O9 Sn4 Sr1 (space group #150) by HSE06 → volume 15.6 Å³ per atom
Ca3 Cu4 Si4 (space group #71), (017) slab by r²SCAN → surface energy 1.07 J/m²
Cd2 Cu1 Ga1 Te4 (space group #121) by r²SCAN → formation energy -0.43 eV per atom
lithium dichromate (space group #15) by r²SCAN (remark: without LO-TO splitting) → highest zone-center phonon frequency 1052 cm⁻¹
Cd1 Mg3 S4 (space group #215), (221) slab by r²SCAN (remark: may be polar) → surface energy 0.87 J/m²
Bi5 Sc6 Te1 (space group #189) by r²SCAN → formation energy -0.94 eV per atom
Sc3PS2 (space group Immm) by r²SCAN → volume 18.1 Å³ per atom
Mo2 Ni3 O11 Te1 (space group #12) by r²SCAN → bulk modulus 108 GPa
N4 Sc3 Zr2 (space group #166) by r²SCAN → net magnetic moment 0.00 μB per atom
N3 Sc2 Zr2 (space group #12) by r²SCAN → bulk modulus 178 GPa
weberite-type La<sub>3</sub>NbO<sub>7</sub> (space group #62) by HSE06 → formation energy -3.42 eV per atom
orthorhombic bismuth metasilicate (space group #36), (010) slab by r²SCAN → surface energy 0.69 J/m²
Ba2ZnAs2 (space group Ibam) by r2SCAN+rVV10 → formation energy -1.17 eV per atom
Ba3 Fe1 Mo1 O7 (space group #107), gap: HSE06, wavelength: 288, period: 100, width: 30, height: 150 by Meep, on r2SCAN+U with the gap of HSE06 → wire-grid extinction ratio at 288 nm 17.7 dB, wire-grid transmittance at 288 nm 63 %
Bi4 O11 Ta2 (space group #2) by r2SCAN+rVV10 → volume 14.3 Å³ per atom
B1 K1 N2 Na2 (space group #139) by r²SCAN → shear modulus 9 GPa, Young's modulus 27 GPa